Crystal; Symmetry; System; Functional; Remark; Result
indium(I) selenide; P3̄m1, #164; -; r2SCAN+rVV10; -; "elongation of the equilibrium shape 1.07; flatness of the equilibrium shape 1; mean surface energy of the equilibrium shape 0.38 J/m²; formation energy of a 5 nm particle -0.308 eV per atom; sphericity of the equilibrium shape 0.96; share of the equilibrium shape on {0001} 1 %"
Zr₁₅Ag₂Hg₂Sb; R3̄m, #166; -; r2SCAN+rVV10; -; net magnetic moment 0.00 μB/atom
Mn₂GeO₆; Pmma, #51; -; r2SCAN; -; bulk modulus 255 GPa
Li₄MgN₂; R3̄m, #166; -; r2SCAN; -; formation energy -0.57 eV/atom
Cd₄ZnTe₅; I4̄, #82; -; r2SCAN+rVV10; -; formation energy -0.52 eV/atom
Ni2Te; C2/m; -; r2SCAN; -; formation energy -0.11 eV/atom
Zn₃RuI₈; P6₃mc, #186; -; HSE06+D3; -; volume 29.4 Å³/atom
Nb₆Ni₈Sn₉; F4̄3m, #216; -; r2SCAN; -; calculated band gap 0.00 eV
2H-VSe2; P63/mmc; -; optB86b-vdW; -; volume 20.1 Å³/atom
GeOF₂; Pnma, #62; -; DD-RSH-CAM with spin-orbit coupling; -; calculated excess of the least direct gap over the band gap by DD-RSH-CAM 0.00 eV
ZnUHf₂₂O₂₄N₁₆; Pm, #6; -; r2SCANh; -; calculated band gap 2.73 eV
SnGe₆Si; R3m, #160; -; HSE06; -; "calculated least direct gap 0.41 eV; calculated band gap with spin-orbit coupling 0.29 eV; density 5.05 g/cm³; energy above competing phases 49 meV/atom"
Mg₂WMo₅S₈; P1, #1; -; r2SCAN+rVV10; -; calculated band gap 1.34 eV
FeTiTaO₆; Fdd2, #43; -; r2SCAN+U; -; net magnetic moment 0.00 μB/atom
Ca₄Lu₂O₇; R3̄m, #166; -; r2SCAN; -; net magnetic moment 0.00 μB/atom
NaAlSi₂N₄; Pc, #7; -; r2SCAN+rVV10; -; formation energy -1.27 eV/atom
La₄V₃SiO₁₆; P1, #1; -; r2SCAN+U; -; "density 4.97 g/cm³; energy above competing phases 58 meV/atom"
Ba₆Hf₄O₁₃; P4/mmm, #123; -; r2SCAN; -; volume 16.9 Å³/atom
CaZn2N2; P-3m1; -; HSE06; -; net magnetic moment 0.00 μB/atom
HgBe7Te8; P3m1; interstitial H; the study of a defect (r2SCAN+rVV10, against HSE06's band edges); -; defect's formation energy in mid-gap, under the growth that favours it 1.53 eV
antiperovskite Fe₃RhN; Pm3̄m, #221; -; r2SCAN; -; "density 8.36 g/cm³; energy above competing phases 42 meV/atom; cohesive energy 4.98 eV/atom; states at Fermi level 0.61 per eV per atom"
NiSnSi₂O₆; C2/c, #15; neutral tin vacancy; r2SCAN+U; -; change of the net moment by a vacancy 2 μB
(001)-oriented PdAuBi₃ surface; P2₁/m, #11; -; PET-MAD, on structures that it relaxed and DFT didn't; on (001), next to Bi and Pd; energy of H2's fragments side by side by a learned potential, which relaxed the structures 0.57 eV
SnSeS; F-43m; -; r2SCAN+rVV10; -; bulk modulus 44 GPa
Hf₂Zr₂TiSi₄; P4₁2₁2, #92; -; r2SCAN; -; "density 7.41 g/cm³; cohesive energy 6.20 eV/atom; states at Fermi level 0.562 per eV per atom"
(111)-oriented FeCo₂B surface; Pnma, #62; -; r2SCAN; -; surface energy 2.69 J/m2
tetragonal silicon disulfide; -; aluminum incorporated on the silicon sublattice; the study of a defect (r2SCAN, against HSE06's band edges, with one trapped carrier's self-interaction removed); -; defect's formation energy in mid-gap, under the growth that favours it -0.02 eV
Sr₂MgSbO₅F; Pc, #7; -; r2SCAN; -; volume 12.9 Å³/atom
(112̄0)-oriented Pt₈Pb surface; P3̄1m, #162; -; r2SCAN; -; surface energy 0.88 J/m2
Pb2HfSnO6; R3; -; a calculation of effective masses (r2SCAN on HSE06's structure, without spin-orbit coupling); -; "distance from the electrons' edge to the other spin's 0.00 eV; electrons' distance to the next band at their edge 1.63 eV; holes' least distance to the next band, among the states near their edge 0.31 eV; hole mass in the lightest direction 1.24 mₑ; hole mass in the heaviest direction 1.30 mₑ; distance from the holes' edge to the other spin's 0.00 eV"
AcO; P3m1, #156; -; r2SCAN+rVV10; -; "largest atomic moment 0.11 μB; magnetisation 0.00 T; size of the spin polarisation at Fermi level 10 %"
(100)-oriented Sr₂InSb₂F surface; P4₂/mcm, #132; -; r2SCAN+rVV10; -; surface energy 0.57 J/m2